Simulation summary

| compound | case | functional | remark | E_a from an Arrhenius fit of the defect diffusivity over 100–400 °C, charge state +1 [eV] | log10 of the diffusion pre-exponential factor D_0 in cm²/s, charge state +1, 100 to 400 °C |
|---|---|---|---|---|---|
| interstitial hydrogen in amorphous InGaZnO₄ quenched at 3 K/ps | model 2 (168 atoms/cell) | r²SCAN + transition-state theory | a learned potential made the glass; the activation energy is too high, to judge by measurements | 1.27 | -0.9 |